Simulation summary

TiN [Fm-3m], randomly distributed substitutional S on N sites, 12.0 defects per 100 lattice sites, i.e. 24% of the N sublattice | DFT-PBEsol | typical distance from S to the nearest S: 2.95 Å | typical distance from S to the nearest N: 3.04 Å | typical distance from S to the nearest Ti: 2.30 Å | typical distance from N to the nearest N: 3.00 Å | typical distance from N to the nearest Ti: 2.02 Å | typical distance from Ti to the nearest Ti: 2.80 Å
(1 1 1)-oriented CuBe surface [Pm-3m], 15.4 Å thick slab, stepped cleavage, 3.78 × 6.54 Å surface cell, Be atom 0.65 Å below the topmost atom | DFT-r2SCAN | Bader charge: 1.34 e | shortest Be-Cu distance: 2.186 Å
Ge [Fd-3m], O_Ge at the (111) CTB, q = 0 | HSE06 on r2SCAN geometries (remark: not checked against measurements) | segregation energy (on the site nearest the fault plane, negative if bound): -0.029 eV | segregation energy (on the lowest site near the fault, negative if bound): -0.077 eV
reaction Sc(Me-amd)2* → Sc(Me-amd)* + Me-amd* on Sc/Si-terminated ScSi(010) (axes c < a < b), Me-amd: N,N'-dimethylacetamidinate | harmonic transition-state theory on RPBE//rev-vdW-DF2 (remark: the saddle has no imaginary mode on a rigid slab; the barrier may be too low, as DFT didn't follow the whole path; the saddle is mainly another motion than the bond's breaking) | log10 of the forward rate constant in s⁻¹ (200 °C): -14.4 | log10 of the forward rate constant in s⁻¹ (300 °C): -9.7 | log10 of the forward rate constant in s⁻¹ (400 °C): -6.4 | log10 of the backward rate constant in s⁻¹ (300 °C, per site at unit coverages): -2.9
TeF₅(OH)²⁻ ion in water solution, distorted coordination octahedron, total spin 0 | B3LYP-D4/C-PCM with no outer waters | shortest bond length from Te to F: 2.021 Å | longest bond length from Te to F: 2.339 Å | bond length from Te to hydroxide: 2.019 Å
AlN(000-1) covered with H, reaction AlCH3(g) + H* → AlH(CH3)* (insertion in a surface bond) at a surface N atom, 3/4-monolayer H on the top-layer atoms, 1.00 nm² in-plane cell | r2SCAN+rVV10 (remark: charges from the smooth valence density) | total Bader charge of the atoms that came from the gas (at the transition state): 0.87 e | total Bader charge of the atoms that came from the gas (with the products adsorbed): 1.55 e
RhSi [Pnma], palladium impurity atoms dissolved, rich limits from the elemental reference phases or the onset of spontaneous vacancy formation, neglecting secondary compound phases | PBEsol on r2SCAN geometries (remark: the same calculation in r2SCAN missed its lab check; this route is in doubt) | equilibrium activation energy of diffusion by Rh vacancies, from its most stable site (Rh-rich): 5.74 eV | equilibrium activation energy of diffusion by Rh vacancies, from its most stable site (Si-rich): 3.97 eV
Si–N bond cleavage by aqueous HF₂⁻ in the silicon nitride cluster model Si(NH₂)₂(OH)-NHSiH₃, 4 additional explicit H₂O, etchant at 1 mol L⁻¹, associative reaction path | r2SCAN-D4/SMD//B3LYP-D4 (remark: this method missed its lab check) | Gibbs energy of the reactant complex relative to the separated reactants (25 °C): -0.6 kJ/mol | Gibbs energy of the first transition state relative to the separated reactants (Si-F forms, 25 °C): 25.8 kJ/mol | Gibbs energy of the first intermediate relative to the separated reactants (adduct, 25 °C): -40.8 kJ/mol | Gibbs energy of the second transition state relative to the separated reactants (H transfer, 25 °C): 20.7 kJ/mol | Gibbs energy of the second intermediate relative to the separated reactants (adduct, 25 °C): 20.7 kJ/mol | Gibbs energy of the third intermediate relative to the separated reactants (adduct, 25 °C): 1.1 kJ/mol
hydrogen interstitial (H_i) in a-In-Ga-Zn-O with In:Ga:Zn = 2:1:1, independent structural model 8 with 171 atoms | HSE06 + transition-state theory with r2SCAN prefactors (remark: a learned potential made the glass; the activation energy is too high, to judge by measurements) | log10 of the defect's diffusivity in cm²/s (charge +1, at 100 °C): -22.0 | log10 of the defect's diffusivity in cm²/s (charge +1, at 200 °C): -17.8 | log10 of the defect's diffusivity in cm²/s (charge +1, at 300 °C): -15.0
substitutional N on the O site in amorphous Ga-Zn-O (Ga:Zn = 2:1), mean across sites | HISS (remark: a learned potential made the glass; not checked against measurements, and a related check on crystals missed; a single hole may be bound too weakly) | transition level below conduction band (+1/0): 2.07 eV | transition level below conduction band (0/-1): 1.69 eV | transition level above valence band (+1/0): 1.96 eV | transition level above valence band (0/-1): 2.35 eV
wurtzite GaN [P6₃mc], Co at the Ga position (Co_Ga), charge +1, spin 5/2, about C3v symmetry, nucleus: Co with 4 N at 1.90 to 1.91 Å, part of the defect and with the most spin | DD-PBE0 on HSE06 geometries (remark: transition-metal guests' couplings missed their lab check; the orbital term is left out, and may be large) | isotropic ⁵⁹Co hyperfine coupling a: -129 MHz | axial ⁵⁹Co hyperfine coupling b (A∥ = a + 2b): 0.81 MHz
CH occupying one Se site in an unsupported 1T-phase HfSe₂ monolayer | r2SCAN+rVV10 (remark: depends on the cell's size; a lower bound, as the guest's own compounds aren't counted; not checked against measurements) | formation energy when neutral (Hf-rich, with C from graphite and H from H2 gas): 0.67 eV | formation energy when neutral (Se-rich, with C from graphite and H from H2 gas): 2.87 eV
H interstitial near the amorphous HfO₂/monolayer WSe₂ interface, 5.3 Å into the amorphous HfO2 from interface 1, bonded to 1 O at charge +1, bonded to 3 Hf at charge -1, Fermi level at the VBM of monolayer WSe2, against H2 molecules | HISS (remark: one site in one model; its depth differs with its charge; not checked against measurements) | formation energy (charge +1): -0.71 eV
Ru(chd) adsorbed on Ru(10-15) precovered with 11.8 O per nm², 1.35 nm² cell, chd: 1,3-cyclohexadiene | rev-vdW-DF2 (remark: this method missed its lab check on clean surfaces; the layer rearranges into a higher form than its reference, and a lower one may exist; the search may have missed a lower arrangement of the layer; it binds differently on the clean surface) | change in adsorption energy from the clean surface (positive if weaker): 1.42 eV
HfN [Fm-3m], Be at the N position (Be_N), rich limits from the elemental reference phases or the onset of spontaneous vacancy formation, neglecting secondary compound phases | DFT-r2SCAN (remark: not checked against measurements) | solution energy (Hf-rich, Be from bulk Be): 1.05 eV | solution energy (N-rich, Be from bulk Be): 1.94 eV
low-cristobalite SiO₂ (101) facet terminated by single silanols at 4.9/nm², C atom (in C10H10O3Sc; bonded to H, 2 C and Sc; C-C 1.41 to 1.42 Å, C-Sc 2.45 Å; one of 5 alike) of the adsorbed product of the step O-Sc(C5H5)2* + O3 → O-Sc(C5H5)(C5H5O3)* (earlier: ScCp3 binds at O-H and loses Cp as CpH), coverage = 0.61/nm2 | HSE06 ΔSCF on r2SCAN+rVV10 geometries (remark: its lab check passed, but had no case like this; the product may have lower forms) | core-level C 1s binding energy (from the vacuum level of the adsorbate-free surface, calibrated to one measured line): 289.83 eV